Calculated properties

Q: What does PBE give for intermetallic Mg3ScAg4 [Im-3m, cubic]?
A: The atomic volume is 19.2 Å³/atom.

Task: estimate the SevenNet-0 (machine-learned potential) result for intermetallic PtCuAl4(100) [I422, tetragonal] (slab thickness = 12.3 Å).
Answer: E_surf 1.04 J/m²